Computed values

Compound & Space group & Case & Functional & Remark & Result & observed \\
\hline
Sc4HfTiIn6 & I4/mmm & - & TPSS & doubtful: it includes the strain energy of another functional's geometry & formation energy from the elements -0.37 eV atom⁻¹ & - \\
CsAg & Pm-3m & - & r2SCAN meta-GGA & - & cell volume per atom 43.7 Å^3/atom & - \\
D022 VPt3 & I4/mmm & - & HSE06 hybrid DFT & - & calculated band gap 0.00 eV & - \\
monoclinic Na2YBiTe3Se & #6 & +2% biaxial strain parallel to (010) & HISS & - & calculated band gap 2.27 eV & - \\
3R-WS2 & #160 & under +3.6% shear between [11-20] and [1-100] & GFN1-xTB (tight binding) & - & calculated minimum direct energy gap 1.972 eV & unstrained WS2 (3R, R3m): smallest direct gap 2.06 eV (77 K, A exciton transition energy, exciton binding not added) \\
tetragonal strontium manganese tin oxide Sr2MnSnO6 & #87 & +1.2% biaxial strain parallel to (001) & r2SCAN meta-GGA & without LO-TO splitting & ω_max(Γ) 776 1/cm & - \\
tetragonal Nb2MoPt intermetallic & #123 & - & DFT (PBEsol) & - & electronic density of states near the Fermi level (within about 0.2 eV) 0.908 states/eV per atom; average vF 3.906 10⁵ m/s; GH 67.41 GPa; E_Hill 184.6 GPa; elastic stiffness coefficient c11 324.7 GPa; elastic stiffness coefficient c12 196.7 GPa & - \\
Ba5Ga & P4/mmm & - & r2SCAN meta-GGA & - & electronic density of states near the Fermi level (within about 0.2 eV) 1.410 states/eV per atom; direction-averaged ωp 2.134 eV; bare in-plane plasma frequency ωp,ab 2.293 eV; Drude plasma frequency for light polarized along c 1.773 eV; directionally averaged resistivity–mean free path product 29.62 10⁻¹⁶ Ω m²; basal-plane ρλ 25.44 10⁻¹⁶ Ω m² & - \\